Simulation summary

compound, space group, case, method, remark, surface energy σ [J/m^2]
trigonal Mo2Ru3Ni(11-20), P3m1, 8.1 Å thin film, HSE12s, doubtful: it includes the strain energy of another functional's geometry, 2.84
tetragonal WPt3Cu2(110), P4/mmm, 7.8 Å thin film, DFT-PBEsol, -, 2.49
monoclinic Cs2NH5(010), Cm, 6.6 Å thin film, BLYP+D3(BJ), -, 0.30
rhombohedral ordered In0.5Al0.5P0.5Sb0.5(11-20), R3m, 6.3 Å thin film, DFT-r2SCAN, -, 0.46
orthorhombic Co3Ga2Ge2(100), Immm, 7.8 Å thin film, DFT-HSE06, doubtful: it includes the strain energy of another functional's geometry, 1.43
tetragonal AlSb (aluminum antimonide), P4_2/mnm, "(110) surface plane, 13.3 Å thin film", MACE-MPA-0 (machine-learned potential), -, 0.45
Mg6In2Ga, P-62m, "(10-10) surface, 20.8 Å film", DFT-PBEsol, -, 0.70
trigonal CaZnO2(10-10), P3_121, 15.7 Å thin film, DFT-HSE06, -, 0.98